* Sc3FeRh2 (P4/mmm): DFT (PBEsol) enthalpy of formation -0.69 eV/atom
* BaScSb (P4/nmm): DFT (PBEsol) atomic volume 31.8 Å³ per atom
* ordered Cd0.2Hg0.8S0.2Se0.2Te0.6 (Cm): HSE06 hybrid DFT (remark: doubtful: it includes the strain energy of another functional's geometry) mixing enthalpy with respect to Cm Cd5SSeTe3 and Cm Hg5SSeTe3 -10.28 meV per atom
* Zr4AgGa (I422), -1.6% uniaxial strain along [100]: r2SCAN meta-GGA atomic volume 20.7 Å³ per atom